{"compound": "fluorinated α-Al2O3(0001), with 5.1 terminal F and 5.1 bridging F per nm²", "system": "surface Al atom (bonded to 5 O and F; 3.2 Å below the surface's top heavy atom; one of 14 alike)", "method": "HSE06 ΔSCF on r2SCAN+rVV10 geometries", "remark": "its lab check passed, but had no case like this; its calibration, in a metal, may not carry over", "core-level Al 2p3/2 binding energy (from the vacuum level, calibrated to one measured line) [eV]": 82.58}
{"compound": "clean (110)-oriented NiAl surface", "system": "surface Al atom (bonded to 6 Ni and 2 Al, and to N of the adsorbate; 0.2 Å above the adsorbate-free surface's top heavy atom) beside intact adsorbed NH3, coverage = 1.08/nm2", "method": "r2SCAN ΔSCF on r2SCAN+rVV10 geometries", "remark": "its lab check passed, but had no case like this; its calibration, in a metal, may not carry over", "core-level Al 2p3/2 binding energy (from the Fermi level, calibrated to one measured line) [eV]": 72.80}
{"compound": "bare RuAl(110)", "system": "surface Al atom (bonded to 6 Ru and 3 Al, and to O of the adsorbate; 0.1 Å above the adsorbate-free surface's top heavy atom) beside intact adsorbed COS, coverage 1.00 per nm²", "method": "r2SCAN ΔSCF on r2SCAN+rVV10 geometries", "remark": "its lab check passed, but had no case like this; its calibration, in a metal, may not carry over; at best metastable, as a reacted form is lower", "core-level Al 2p3/2 binding energy (from the Fermi level, calibrated to one measured line) [eV]": 72.42}
{"compound": "AlN(0001), with three F for every four top Al atoms", "system": "surface Al atom (bonded to F and 3 N; 1.7 Å below the surface's top heavy atom; one of 3 alike)", "method": "r2SCAN ΔSCF on r2SCAN+rVV10 geometries", "remark": "its lab check passed, but had no case like this; the slab has an unscreened polarization field; its calibration, in a metal, may not carry over", "core-level Al 2p3/2 binding energy (from the vacuum level, calibrated to one measured line) [eV]": 80.08}